| Formula | Space group | Case | Functional | Remark | Result |
|---|---|---|---|---|---|
| short-circuited TiN(111)/Hf$_{0.5}$Zr$_{0.5}$O$_2$(001)/TiN(111) capacitor with a polar Pca2_1 film and N-terminated electrodes | - | monodomain ordered-alloy film 8 cation layers thick, rock-salt TiN strained into registry with it, atomically sharp interfaces, cubic fluorite taken as zero polarization, H added to the top interface at 1/2 per outermost cation, P$_{up}$ state (toward the top electrode) | PBEsol on r²SCAN+rVV10 geometries | not checked against measurements; an electrode reconstructed; an electrode reconstructed in the reference capacitor | top-interface n-type SBH change from its stoichiometric value -0.27 eV |
| defect complex of an oxygen vacancy and an added nitrogen atom near the a-SiO$_2$/a-InGaZnO$_4$ heterointerface | - | distance from interface 2 into the amorphous InGaZnO$_4$: 3.1 Å | HISS | one site in one model; a lower structure may be missing; the passivant doesn't stay bonded at the defect; includes a wider rearrangement of the stack; an unsure charge correction; its depth differs with its charge; not checked against measurements | binding energy with respect to atomic N (positive = exothermic binding) at E$_F$ = E$_V$ of amorphous InGaZnO$_4$ 10.04 eV; energy gain on capture of a free N atom (positive if bound), Fermi level at the centre of the a-InGaZnO$_4$ gap 4.72 eV |
| one additional F atom incorporated in an amorphous Ti$_{35}$Si$_{22}$N$_{43}$ matrix | - | in one cell, at the most stable site, with nearby atoms Si 1.70, Ti 2.28, Ti 2.61, Ti 2.67 Å away, without zero-point energy | PBEsol on rescaled r²SCAN geometries | not checked against measurements; a site's energy may be too low, if the glass itself settled; a most stable site has a host atom moved to another place, and a lower one may have been missed; a learned potential made the glass | energy of solution per solute atom at the most favorable site with respect to gas-phase F$_2$ -4.54 eV |
| RuTi | No. 221 | C at a vacancy trap on the Ru sublattice, C uptake from CH$_4$ with H$_2$ evolution, at a site bordered by 1 Ru and 4 Ti, counting the cost of creating the vacancy by moving one Ru to its elemental phase | r²SCAN | not checked against measurements | E$_{sol}$ (no ZPE) 4.69 eV; ZPE-corrected solution energy 4.13 eV |
| cyclo[CH$_2$CH$_2$CH$_2$CH$_2$CH$_2$]* + * → cyclo[CH$_2$CH$_2$CH$_2$CH$_2$CH]* + H* on CoSi$_2$(110) (Co/Si-terminated) | - | - | r²SCAN+rVV10//rev-vdW-DF2 | the same calculation in rev-vdW-DF2 missed its lab check | E$_{TS}$ − E$_{IS}$, with the adsorbed reactant as initial state 1.03 eV; energy of the activated complex relative to the reactant in the gas phase 0.43 eV |
| scandium- and chlorine-doped Hf$_{0.5}$Zr$_{0.5}$O$_2$ in the nonpolar Pbcn o-phase (6.25% of cation sites and 3.12% of anion sites, respectively) | - | unstressed, disorder represented by a single Hf$_{15}$Zr$_{15}$Sc$_2$O$_{62}$Cl$_2$ quasirandom cell | r²SCAN+rVV10 | - | average Bader charge of Sc 2.10 e; average Bader charge of Hf 2.73 e; average Bader charge of Zr 2.69 e; average Bader charge of O -1.36 e; average Bader charge of Cl -0.71 e |
| hydroxylated hexagonal La$_2$O$_3$(0001) at a coverage of 10.0 OH per nm² | - | band of the Hf-O stretch of OH bonded to Hf and two La (mixed with the skeletal bend at La bonded to eight O; one mode per cell) at the reacting site before the step O-HfCl3* + H2O → O-HfCl2(OH)* + HCl (earlier: HfCl4 binds at O-H and loses Cl as HCl), 1.2 nm² supercell | r²SCAN+rVV10 | such values missed their lab check in r2SCAN+rVV10; one of several forms of this termination | band position (harmonic approximation) 470 cm-1 |
| rutile-structured SnO$_2$(110) after surface fluorination to 9.3 F/nm² | - | reaction Sn(HCOO)4* → Sn vacancy + Sn(HCOO)4(g) at a top Sn atom (originally bonded to 5 O and 1 F), surface unit cell of 1.29 nm² | HSE06-D3(BJ)//r²SCAN+rVV10 | not checked against measurements; a state may be metastable; sensitive to the slab's thickness | energy change on desorption of the etch product 2.80 eV |
| rock-salt MgO:(Sc,N) with 2 Sc_Mg and 2 N_O in 16 formula units | - | lowest arrangement found, stress-free, space group Fmmm, pseudocubic axes a ≤ b ≤ c, single domain at 0 K and fixed strain | r²SCAN+rVV10 with PBEsol's Born charges and ε∞ | not checked against measurements; r2SCAN+rVV10 misses the rise in permittivity seen in real (Be,Mg)O films | large-signal permittivity along c over ±1 MV/cm 12.3; induced polarisation along the c axis at 1 MV/cm 1.00 μC/cm²; stored energy density at 1 MV/cm along the c axis 0.50 J/cm³ |
| OH-terminated anatase TiO$_2$(001) with 4.7 terminal OH groups per nm² | - | reaction O-TiBr3* + H2O → O-TiBr2(OH)* + HBr (co-reactant's ligand exchange; following O-H* + TiBr4 → O-TiBr3* + HBr; the grafted Ti is bonded to one O and one OH of the surface), surface cell area 1.28 nm² | r²SCAN+rVV10 | the saddle covers only part of the step; the saddle may be that of another motion | ZPE correction to the activation barrier, relative to the adsorbed state -0.14 eV; zero-point correction to E$_{TS}$, with the separated reactants as the zero of energy -0.05 eV |
| beta-gallium sesquioxide | - | Zn atom occupying a Ga lattice site next to a Fe atom occupying a Ga lattice site, charge +2, spin 3, on the Ga site with 4 O at a mean 1.84 Å and the Ga site with 6 O at a mean 2.00 Å, about C1 symmetry, nucleus: O with 3 Ga at 1.87 to 2.04 Å, 5.77 Å from the atom with the most spin | r²SCAN on HSE06 geometries | the ground state is unsure; the sign means little, as η is near 1 | ¹⁷O C$_Q$ 0.70 MHz |
| CHCHCC(O)CH2CH2CC(ads) → CCHCC(O)CH2CH2CC(ads) + H(ads) on the Ir(100) surface | - | - | rev-vdW-DF2 | not checked against measurements | surface reaction energy ΔE, each adsorbate in its own cell 0.36 eV |
| EtOH adsorbed on β-Si3N4(0001) with 6.0 Cl and 6.0 NH per nm² | - | coverage 0.67 per nm², reacted: split into C2H5O (on Si) and HCl (with Cl from the surface, unbound), 1 O-H bond opened | HSE06-D3//r²SCAN+rVV10 | not checked against measurements; other products may be lower | energy of reactive adsorption from the gas phase, negative for exothermic adsorption -0.54 eV |
| Ga$_3$AlP$_4$ | No. 215 | Fe atom occupying an Al lattice site, ordered phase of the alloy, optimal growth conditions for incorporation, chemical potentials of -0.09 eV (Fe) and -0.69 eV (Al) relative to their elemental references | r²SCAN with HSE06 band edges | the defect may not keep this charge in a larger cell; not checked against measurements | formation energy E$_f$ of the defect with charge +2 for a Fermi level at the top of the valence band 2.29 eV |
| InGaZnO4 | P2/m | Al on Ga's site next to Li on Zn's site, with its cations ordered, net spin 1 μB at charge 0 and 0 μB at charge -1 | HSE | the pair isn't bound at some charges | generalized coordinate change ΔQ, charge states 0/-1 2.37 amu^½ Å; max. atomic displacement, 0/-1 0.13 Å |
| wurtzite ZnO | P63mc | Li on Zn's site next to Li on Zn's site, charge -1, spin 1/2, about C1 symmetry, nucleus: Zn with 4 O at 1.94 to 1.99 Å, 1.99 Å from the atom with the most spin | HSE | the isotropic part lacks core polarization | principal component of A(⁶⁷Zn) with the smallest absolute value -14.9 MHz; zinc-67 hyperfine interaction along the principal axis of intermediate coupling strength -20.1 MHz; principal component of A(⁶⁷Zn) with the largest absolute value -22.7 MHz |
| shorted Hf$_{0.5}$Zr$_{0.5}$O$_2$ FeCAP (Pca21 phase, (001) orientation) with RuAl(110) on both sides | - | 10 cation planes thick, ordered alloy, CsCl-type RuAl strained to fit the film, abrupt single-domain model, polarization counted from cubic fluorite, planes counted from the interface that the polarization points away from | r²SCAN+rVV10 | not checked against measurements | mean QTAIM charge of the cations in cation plane 1 2.49 e; mean QTAIM charge of the cations in cation plane 2 2.67 e; mean QTAIM charge of the cations in cation plane 3 2.67 e; mean QTAIM charge of the cations in cation plane 4 2.67 e; mean QTAIM charge of the cations in cation plane 5 2.67 e; mean QTAIM charge of the cations in cation plane 6 2.67 e |
| zirconium interfacial diffusion at the coincidence-lattice interface of Cu(111) against N-terminated WC-type TaN(0001) | - | surface cell ratio 4:3, misorientation 30°, ε1 = -0.6% and ε2 = -0.6% in TaN | RPBE | the same calculation in r2SCAN missed its lab check; an idealized interface | ΔE$_{sub}$ of Zr relative to the most stable Zr state there 0.08 eV; energy of the Zr_Cu–V_Cu pair relative to the most stable Zr state there 0.00 eV |
| GaAs (gallium monoarsenide) | - | Ir atom occupying a Ga lattice site, charge 0, spin 1, about Cs symmetry, nucleus: Ga with 4 As at 2.45 to 2.46 Å, 4.01 Å from the atom with the most spin, mean of 2 alike | PBEsol on HSE06 geometries | the ground state is unsure | net unpaired spin inside the atomic Voronoi polyhedron 0.030 electrons |
| Al$_8$SbAs$_7$ | No. 216 | H atom occupying a Sb lattice site, ordered structure, atoms exchanged with the bulk elements | HSE | not checked against measurements | defect formation energy E^f for a mid-gap Fermi level 2.73 eV; lowest-formation-energy charge state at midgap 0.00 e; formation energy E$_f$ of the defect with charge +2 for a Fermi level at the top of the valence band 1.46 eV; formation energy E$_f$ of the defect with charge 0 for a Fermi level at the top of the valence band 2.73 eV; formation energy E$_f$ of the defect with charge -2 for a Fermi level at the top of the valence band 6.00 eV |
| α-quartz SiO2(10-10) with 7.6 vicinal silanols per nm², after adsorbing 0.8 HCl per nm² | - | reaction HCl(g) → HCl(surface, split or whole), 1.31 nm² cell | HSE06//r²SCAN+rVV10 | not checked against measurements | ΔE$_r$ averaged over coverage from 0 to this value -0.22 eV |
| atomic O adsorbed on Ru(10-15) precovered with 2.2 tmm per nm² | - | 1.35 nm² cell, tmm: trimethylenemethane | r²SCAN+rVV10//rev-vdW-DF2 | the same calculation in rev-vdW-DF2 missed its lab check on clean surfaces; the layer rearranges into a lower form than its reference; the search may have missed a lower arrangement of the layer | ΔE$_{form}$ (ref. H$_2$O(g) and H$_2$(g)) -0.92 eV; change in adsorbate binding energy from the clean surface (positive = weakened, negative = strengthened) -0.09 eV |
| *NHN → *NH + *N over Rh(100) | - | - | rev-vdW-DF2 | not checked against measurements | surface reaction energy ΔE, each adsorbate in its own cell -0.95 eV |
| GeH$_4$ on GaN(0001) where each top Ga atom carries either OH (three in four) or H$_2$O (one in four) | - | not dissociated, surface concentration 0.95E14 cm-2 | r²SCAN+rVV10 | the slab has an unscreened polarization field; the surface is metastable, as it has a lower form | shortest non-bonded adsorbate Ge to surface O distance 3.18 Å; largest change in Ge-H bond length on adsorption 0.005 Å |
| W(110) surface carrying 1.2 adsorbed bromine atoms per nm², with no termination before adsorption | - | reaction 1/2 Br2(g) → Br(surface), surface unit cell of 0.85 nm² | RPBE//r²SCAN+rVV10 | r2SCAN+rVV10 missed its lab check | ΔE$_r$ averaged over coverage from 0 to this value -2.15 eV |
| Sn on Ga's site with added H near the interface of amorphous Al2O3 on β-Ga2O3(-201) | - | 0.5 Å into the β-Ga2O3 from interface 1 | r²SCAN | one site in one model; includes a wider rearrangement of the stack; not checked against measurements | binding energy (positive if bound) relative to interstitial H 4.3 Å into the β-Ga2O3 (Fermi level at the CBM of β-Ga2O3) 1.21 eV |
| the transition state of the gas-phase ligand exchange Co(CH2CHCH2)(CO)3 + SiCl4 → CoCl(CO)3 + SiCl3CH2CHCH2 | - | singlet path, step 1 of 2 | ωB97X-D3(BJ) | - | Si-C internuclear distance for the bond formed in going from reactants to products 3.29 Å; Si–C Mayer BO (bond made in the reaction) 0.02 |
| rutile germanium(IV) oxide | No. 136 | Tc atom occupying a Ge lattice site, charge -1, spin 1, about D2h symmetry, nucleus: O with 2 Ge at 1.83 to 1.85 Å and 1 Tc at 2.01 Å, 2.01 Å from the atom with the most spin, mean of 4 alike | DD-PBE0 on HSE06 geometries | - | isotropic hyperfine parameter a for ¹⁷O -0.37 MHz; axial component of the ¹⁷O hyperfine tensor, (A∥ − A$_{iso}$)/2 -4.07 MHz; ¹⁷O C$_Q$ 6.55 MHz; net unpaired spin inside the atomic Voronoi polyhedron 0.052 electrons |
| non-crystalline In–Ga–Zn oxide with [In]:[Ga]:[Zn] = 1:3:6 | - | Zn atom (bonded to 5 O; 3.90 Å from the defect) at an O vacancy holding one H (charge +1; as H on metal; the missing O was bonded to 1 In, 1 Ga and 2 Zn; nearest metals Zn at 1.9 Å, Zn at 2.0 Å, Ga at 2.4 Å, In at 2.4 Å and Zn at 2.9 Å) | HSE06 on r²SCAN geometries | such values missed their lab check; a learned potential made the glass | ⁶⁷Zn quadrupole coupling constant (C_Q) 17.1 MHz |
| clean InP(110) surface | - | reaction GeH4(g) → GeH3* + H* (dissociative adsorption; GeH3 goes to the In atom and H to the P atom) at two bonded surface atoms (bare In and bare P), surface cell area 1.47 nm² | r²SCAN+rVV10 | not checked against measurements | adsorption energy of the reactant before it reacts (negative values mean binding) -0.37 eV; overall reaction energy, from the separated reactants to the product -0.41 eV; reaction energy at the most stable site found, from separated reactants to product -0.84 eV |
| alpha-aluminum(III) oxide | - | Mg atom occupying an Al lattice site next to a F atom occupying an O lattice site, charge -1, spin 1/2, about C1 symmetry, nucleus: Al with 5 O at 1.83 to 2.00 Å, 2.69 Å from the atom with the most spin | DD-PBE0 on HSE06 geometries | this charge is never the stable one | ²⁷Al C$_Q$ -3.88 MHz; net unpaired spin inside the atomic Voronoi polyhedron 0.096 electrons |
| wurtzite Al$_{0.67}$Sc$_{0.33}$N with 4.17% Ca and 4.17% Hf on the cation sublattice | - | unstressed, disorder represented by a single Al$_{28}$Sc$_{16}$Hf$_2$Ca$_2$N$_{48}$ quasirandom cell | DFT-LDA | the same calculation in r2SCAN+rVV10 missed its lab check | ε$_∞$ perpendicular to c 5.56; ion-clamped dielectric constant parallel to c 5.88 |